When a Li substitutional on In in tetragonal AlInP2 (space group P-4m2) is calculated with HSE06, the distance between Li and its nearest neighbor P in the 0 charge state is 2.48 Å, the magnitude of the Li displacement from its lattice site for defect charge 0 is 0.02 Å, the distance between Li and its nearest neighbor P in the -1 charge state is 2.40 Å, the magnitude of the Li displacement from its lattice site for defect charge -1 is 0.07 Å, the distance between Li and its nearest neighbor P in the -2 charge state is 2.43 Å and the magnitude of the Li displacement from its lattice site for defect charge -2 is 0.02 Å.